Calculated properties

Task: estimate the DFT-r2SCAN result for CaCu3O(PO4)3 [P21/m].
Answer: mean Bader basin volume (Ca) 12.2 Å³, mean Bader basin volume (Cu) 8.5 Å³, mean Bader basin volume (P) 2.8 Å³ and mean Bader basin volume (O) 13.8 Å³

Task: estimate the r²SCAN+U result for FeHfTaO6 [P42nm].
Answer: mean Bader basin volume (Fe) 7.7 Å³, mean Bader basin volume (Hf) 9.9 Å³, mean Bader basin volume (Ta) 9.0 Å³ and mean Bader basin volume (O) 13.0 Å³

Task: estimate the DFT-r2SCAN result for Heusler TmPd2Sn.
Answer: mean Bader basin volume (Tm) 14.1 Å³, mean Bader basin volume (Pd) 20.1 Å³ and mean Bader basin volume (Sn) 20.4 Å³

Task: estimate the DFT-r2SCAN result for Ca2YNi9 [R-3m].
Answer: mean Bader basin volume (Ca) 12.3 Å³, mean Bader basin volume (Y) 14.3 Å³ and mean Bader basin volume (Ni) 14.5 Å³

Q: What does DFT-r2SCAN give for CrNiRh2 [P4/mmm]?
A: The mean Bader basin volume (Cr) is 9.7 Å³, the mean Bader basin volume (Ni) is 11.1 Å³ and the mean Bader basin volume (Rh) is 15.3 Å³.

Task: estimate the r²SCAN+rVV10 result for CsAuSnS3 [C2/m].
Answer: mean Bader basin volume (Cs) 39.9 Å³, mean Bader basin volume (Au) 29.4 Å³, mean Bader basin volume (Sn) 17.9 Å³ and mean Bader basin volume (S) 31.3 Å³

Q: What does DFT-r2SCAN give for Zr8Cu3Zn [P4/mmm]?
A: The mean Bader basin volume (Zr) is 18.7 Å³, the mean Bader basin volume (Cu) is 19.9 Å³ and the mean Bader basin volume (Zn) is 21.1 Å³.

Task: estimate the DFT-r2SCAN result for Y6O [Pnma].
Answer: mean Bader basin volume (Y) 30.0 Å³ and mean Bader basin volume (O) 13.7 Å³

Task: estimate the r²SCAN+rVV10 result for Cs2NiAs2 [Cmcm].
Answer: mean Bader basin volume (Cs) 37.1 Å³, mean Bader basin volume (Ni) 15.7 Å³ and mean Bader basin volume (As) 33.0 Å³

Task: estimate the r²SCAN+rVV10 result for CoTiTe2 [Cmce].
Answer: mean Bader basin volume (Co) 13.1 Å³, mean Bader basin volume (Ti) 10.7 Å³ and mean Bader basin volume (Te) 33.4 Å³

Q: What does DFT-r2SCAN give for SrNiIn3 [Pnma]?
A: The mean Bader basin volume (Sr) is 20.5 Å³, the mean Bader basin volume (Ni) is 17.5 Å³ and the mean Bader basin volume (In) is 26.6 Å³.

Task: estimate the DFT-r2SCAN result for La2Pt3InSn4 [P-4m2].
Answer: mean Bader basin volume (La) 23.6 Å³, mean Bader basin volume (Pt) 26.7 Å³, mean Bader basin volume (In) 21.8 Å³ and mean Bader basin volume (Sn) 21.6 Å³

Q: What does r²SCAN+rVV10 give for C33H24N4 [P1]?
A: The mean Bader basin volume (C) is 10.2 Å³, the mean Bader basin volume (H) is 6.6 Å³ and the mean Bader basin volume (N) is 16.4 Å³.

Task: estimate the r²SCAN+rVV10 result for Cs3Nb2I9 [P63/mmc].
Answer: mean Bader basin volume (Cs) 39.3 Å³, mean Bader basin volume (Nb) 15.6 Å³ and mean Bader basin volume (I) 46.7 Å³

Task: estimate the DFT-r2SCAN result for U2Ni21B6 [Fm-3m].
Answer: mean Bader basin volume (U) 17.0 Å³, mean Bader basin volume (Ni) 10.2 Å³ and mean Bader basin volume (B) 7.4 Å³

Task: estimate the DFT-r2SCAN result for CaAg3Al3 [P21/m].
Answer: mean Bader basin volume (Ca) 13.7 Å³, mean Bader basin volume (Ag) 24.0 Å³ and mean Bader basin volume (Al) 15.5 Å³

Q: What does r²SCAN+rVV10 give for Cs3AuHCl [P21/m]?
A: The mean Bader basin volume (Cs) is 40.1 Å³, the mean Bader basin volume (Au) is 49.6 Å³, the mean Bader basin volume (H) is 20.8 Å³ and the mean Bader basin volume (Cl) is 39.2 Å³.

Q: What does DFT-r2SCAN give for TlCO3 [R-3]?
A: The mean Bader basin volume (Tl) is 23.7 Å³, the mean Bader basin volume (C) is 3.4 Å³ and the mean Bader basin volume (O) is 15.1 Å³.

Q: What does DFT-r2SCAN give for PtAg3 [R-3m]?
A: The mean Bader basin volume (Pt) is 17.8 Å³ and the mean Bader basin volume (Ag) is 16.1 Å³.

Q: What does DFT-r2SCAN give for WTeO6 [P21/c]?
A: The mean Bader basin volume (W) is 8.5 Å³, the mean Bader basin volume (Te) is 8.0 Å³ and the mean Bader basin volume (O) is 13.7 Å³.

Task: estimate the r²SCAN+U result for FeSnF6 [C2/m].
Answer: mean Bader basin volume (Fe) 9.6 Å³, mean Bader basin volume (Sn) 9.2 Å³ and mean Bader basin volume (F) 16.0 Å³

Task: estimate the DFT-r2SCAN result for Rb2AgInF6 [Fm-3m].
Answer: mean Bader basin volume (Rb) 26.5 Å³, mean Bader basin volume (Ag) 18.4 Å³, mean Bader basin volume (In) 10.9 Å³ and mean Bader basin volume (F) 15.8 Å³

Q: What does DFT-r2SCAN give for CsMn2P2 [I4/mmm]?
A: The mean Bader basin volume (Cs) is 36.1 Å³, the mean Bader basin volume (Mn) is 13.2 Å³ and the mean Bader basin volume (P) is 29.6 Å³.

Q: What does DFT-r2SCAN give for CaAgAu [Pnma]?
A: The mean Bader basin volume (Ca) is 14.1 Å³, the mean Bader basin volume (Ag) is 23.1 Å³ and the mean Bader basin volume (Au) is 29.9 Å³.

Task: estimate the DFT-r2SCAN result for SrPb3 [Pm-3m].
Answer: mean Bader basin volume (Sr) 20.2 Å³ and mean Bader basin volume (Pb) 35.0 Å³

Task: estimate the DFT-r2SCAN result for Y3Ir2Ga [P4/mmm].
Answer: mean Bader basin volume (Y) 14.7 Å³, mean Bader basin volume (Ir) 27.6 Å³ and mean Bader basin volume (Ga) 26.1 Å³

Q: What does DFT-r2SCAN give for Sc6MnNi5 [Pmma]?
A: The mean Bader basin volume (Sc) is 11.2 Å³, the mean Bader basin volume (Mn) is 20.3 Å³ and the mean Bader basin volume (Ni) is 21.5 Å³.

Q: What does DFT-r2SCAN give for KLi2SnF8 [P-1]?
A: The mean Bader basin volume (K) is 19.7 Å³, the mean Bader basin volume (Li) is 3.2 Å³, the mean Bader basin volume (Sn) is 9.2 Å³ and the mean Bader basin volume (F) is 15.7 Å³.

Task: estimate the DFT-r2SCAN result for Mn2Cu [P-1].
Answer: mean Bader basin volume (Mn) 12.9 Å³ and mean Bader basin volume (Cu) 14.3 Å³

Q: What does DFT-r2SCAN give for La2Pd5Zn3 [Ibam]?
A: The mean Bader basin volume (La) is 21.4 Å³, the mean Bader basin volume (Pd) is 20.8 Å³ and the mean Bader basin volume (Zn) is 14.3 Å³.

Task: estimate the r²SCAN+U result for Sr3YCr2O8 [P1].
Answer: mean Bader basin volume (Sr) 15.8 Å³, mean Bader basin volume (Y) 13.2 Å³, mean Bader basin volume (Cr) 7.0 Å³ and mean Bader basin volume (O) 13.2 Å³

Task: estimate the DFT-r2SCAN result for tetragonal tin monophosphide.
Answer: mean Bader basin volume (Sn) 20.7 Å³ and mean Bader basin volume (P) 24.1 Å³